First-principles data

AgGa3(NO2)4(NO3)16 (P1) by r²SCAN+rVV10 (remark: the magnetic order is undecided) → maximum magnetic moment on an individual atom 0.61 μ_B, net magnetization 0.02 T, energy gain of the FM state over the most stable alternative spin configuration 0.0 meV per magnetic atom